First-principles data

r2SCAN+SOC predicts that K4PaTa3O12 (space group Im-3m) has an Eg (r2SCAN+SOC) of 3.03 eV.